Calculated properties

When the Si_Cu + N_i defect complex in Cu (space group Fm$\bar{3}$m, cubic) (108-site cell, 1.73 Å separation, no common host neighbours, N with 5 Cu neighbours) is calculated with RPBE on rescaled r²SCAN geometries (remark: not checked against measurements), the binding energy (positive if they attract) is 0.508 eV.